tetragonal ZnCoZr2 [P4/mmm], neutral Co-site vacancy, 32-atom cell, μi = μi(pure element) by PBEsol => energy of formation 1.39 eV
tetragonal Al2BAs3 [I-4m2], neutral B-site vacancy, 30-atom cell, μi = μi(pure element) by PBEsol => energy of formation 0.96 eV